Crystal, Space group, System, Functional, Remark, Result
(110)-oriented Mg3P2 surface, Ia-3, "terminated by Mg2P over Mg2P2, from the bulk band edges", DFT-HSE06, -, electron affinity 3.10 eV
AsBiIr2Ti2, Pm, "tellurium atom occupying an arsenic lattice site, Wyckoff site 1b, x = 0.62, y = 0.5, z = 0.39", DFT-HSE06, further charges may be stable, transition level above valence band (+1/0) 1.07 eV; transition level below conduction band (+1/0) 0.17 eV
Li4O5W, P-1, interstitial lithium, DD-RSH-CAM, further charges may be stable, transition level above valence band (+1/0) 5.26 eV; transition level below conduction band (+1/0) 1.38 eV
cubic perovskite BaO3Sn, -, nitrogen atom occupying an oxygen lattice site, r²SCAN with HSE06 band edges, -, emission width at 300 K (hole capture at charge -1) 0.56 eV